First-principles data

Calculations on monoclinic Pb2As2O5 [P21/c] with r²SCAN yield a formation energy per atom of -1.4 eV atom⁻¹.

Calculations on Th3Si2 [P4/mbm] with r²SCAN yield a width of the hyperbolic region of 0.00 eV and an average interband dielectric loss factor ε″ over the 800–2500 nm band of 51.

With r²SCAN shifted to the HSE06 gap, we obtain for PbHg2TeO6 [R-3] a static index of refraction (electronic only) of 2.33, an electronic contribution to the dielectric constant of 5.44, a n at 589 nm of 2.52, a long-wavelength birefringence of 0.183, a birefringence value (Δn) at λ = 589 nm of 0.237 and a direct absorption edge (α = 1 μm⁻¹) of 2.83 eV.

Calculations on triclinic C28H18N4O8Zn2 [P-1] with HSE yield a theoretical min. direct gap of 4.03 eV and a theoretical SOC-corrected band gap of 4.03 eV.